Simulation summary

A surface Hf atom (bonded to 5 O and F, and to Cl of the adsorbate; 3.4 Å below the adsorbate-free surface's top heavy atom) beside intact adsorbed TaCl5 on HfO₂ (amorphous, 6.7 surface F per nm²) (coverage 0.84 per nm²) was studied in r²SCAN on r²SCAN+rVV10 geometries (remark: one small patch, and a learned potential made the glass; the surface is metastable, as it has a lower form), where its Hf Bader charge (ground state) equals 2.62 e and its final-state Bader charge of Hf, including the core-hole charge equals 2.76 e.